First-principles data

Task: estimate the HSE06 result for CuNi2Ag3Al2 [Pmm2].
Answer: density of states within about 0.4 eV of the Fermi level 0.308 states/eV per atom and energy of mixing from Cu3Ag3Al2 and Ni3Ag3Al2 in the Pmm2 structure -12.47 meV/atom

Q: What does LDA give for VCuGa2 [P4/mmm]?
A: The density of states within about 0.4 eV of the Fermi level is 0.457 states/eV per atom.

Q: What does PBEsol give for Hf substituting for U (18-fold site) in Co$_4$UB [P6/mmm] (substituted fraction x = 1/6) (remark: doubtful)?
A: The density of states within about 0.4 eV of the Fermi level is 1.176 states/eV per atom, the spin polarisation near the Fermi level is -28.30 %, the net spin moment of the cell is 5.711 μB and the largest spin moment on one atom is 1.024 μB.

Task: estimate the PBEsol result for Ta substituting for Ga in B2 GaCo (substituted fraction x = 1/16).
Answer: density of states within about 0.4 eV of the Fermi level 0.584 states/eV per atom, spin polarisation near the Fermi level 14.93 %, net spin moment of the cell 3.769 μB and largest spin moment on one atom 0.296 μB

Task: estimate the r²SCAN result for Ag substituting for Pt (next to 3 Al, 3 Cu and 6 Pt) in Al$_2$Cu$_2$Pt$_3$ [R3m] (16.7% Ag-doped).
Answer: density of states within about 0.4 eV of the Fermi level 0.408 states/eV per atom

Q: What does PBEsol give for Al$_5$Cr$_2$V$_2$ [Immm]?
A: The density of states within about 0.4 eV of the Fermi level is 0.867 states/eV per atom, the spin polarisation near the Fermi level is 0.72 %, the highest zone-centre vibration of the computed cell is 372.9 cm⁻¹ and the largest spin moment on one atom is 1.122 μB.

Q: What does HSE06 give for Sn$_3$InTi$_{12}$ [Pmmm]?
A: The density of states within about 0.4 eV of the Fermi level is 1.149 states/eV per atom.

Q: What does vdW-DF give for Co substituting for Fe in WFe4Zn [F-43m] (1 in 16)?
A: The density of states within about 0.4 eV of the Fermi level is 0.912 states/eV per atom, the spin polarisation near the Fermi level is -10.22 %, the net spin moment of the cell is 24.77 μB and the largest spin moment on one atom is 1.829 μB.

Task: estimate the BEEF-vdW result for Ni$_2$Al$_2$Co$_2$TaTi [Cm].
Answer: density of states within about 0.4 eV of the Fermi level 0.670 states/eV per atom

Q: What does r²SCAN give for Sn substituting for Ga in MnCu6Ga [Amm2] (1 in 4)?
A: The density of states within about 0.4 eV of the Fermi level is 0.342 states/eV per atom, the net spin moment of the cell is 0.064 μB and the largest spin moment on one atom is 4.089 μB.

Q: What does HSE06 give for a neutral Ga interstitial in Ba4Ga2O [P21/m] (28-atom cell)?
A: The density of states within about 0.4 eV of the Fermi level is 0.535 states/eV per atom.

Q: What does OFR2 give for a neutral Ag-on-Au antisite (site 4 of 4) in PdAu7Ag4 [P-1] (24-atom cell)?
A: The density of states within about 0.4 eV of the Fermi level is 0.277 states/eV per atom.

Task: estimate the vdW-DF-cx result for a neutral Al-on-Co antisite in CoAl3 [Cmcm] (24-atom cell).
Answer: density of states within about 0.4 eV of the Fermi level 0.340 states/eV per atom

Q: What does OFR2 give for a neutral La monovacancy in ScLa$_3$Sr$_3$Se$_8$ [R$\bar{3}$m] (periodic cell with 30 atoms)?
A: The density of states within about 0.4 eV of the Fermi level is 0.208 states/eV per atom.

Task: estimate the r²SCAN result for Co2Ni2Ge3Si5 [Cm].
Answer: density of states within about 0.4 eV of the Fermi level 0.221 states/eV per atom

Task: estimate the PBEsol result for Ti2IrGe2 [P4/mnc].
Answer: density of states within about 0.4 eV of the Fermi level 0.651 states/eV per atom

Task: estimate the HSE06 result for a neutral N vacancy (next to 6 Mo) in TiMo3C2N2 [P3m1] (32-atom cell).
Answer: density of states within about 0.4 eV of the Fermi level 0.276 states/eV per atom, spin polarisation near the Fermi level -2.86 %, net spin moment of the cell 4.786 μB and largest spin moment on one atom 0.552 μB

Q: What does HSE06 give for a neutral Cu-on-Al antisite in ScCu2Al [Fm-3m] (32-atom cell)?
A: The density of states within about 0.4 eV of the Fermi level is 0.324 states/eV per atom.

Q: What does r2SCAN+rVV10 give for a neutral Se monovacancy (site 7 of 8) in PtSn$_2$TiSe$_8$ [P1] (periodic cell with 24 atoms)?
A: The density of states within about 0.4 eV of the Fermi level is 0.259 states/eV per atom.

Task: estimate the PBEsol result for a neutral Au-on-Ba antisite in Au$_5$Ba$_2$As$_3$ [P$\bar{4}$m2] (periodic cell with 30 atoms).
Answer: density of states within about 0.4 eV of the Fermi level 0.296 states/eV per atom

Task: estimate the MGGAC result for a neutral Hf-on-Cu antisite (site 3 of 5) in Cu$_{10}$HfY [Pmmm] (periodic cell with 24 atoms).
Answer: density of states within about 0.4 eV of the Fermi level 0.536 states/eV per atom

Q: What does HSE06 give for Zn substituting for Mo in IrMo$_3$ [Pm$\bar{3}$n] (substituted fraction x = 1/24) (remark: doubtful: the cells may differ in a second way, such as a distortion that only some of them made, so their differences needn't come from the stated change)?
A: The density of states within about 0.4 eV of the Fermi level is 0.687 states/eV per atom.

Q: What does v2-sregTM give for PtTi$_3$Si$_4$ [Pm]?
A: The density of states within about 0.4 eV of the Fermi level is 0.596 states/eV per atom.

Task: estimate the BEEF-vdW result for a neutral Ag-on-Cu antisite in CuAg$_4$ [I4/mmm] (periodic cell with 25 atoms).
Answer: density of states within about 0.4 eV of the Fermi level 0.273 states/eV per atom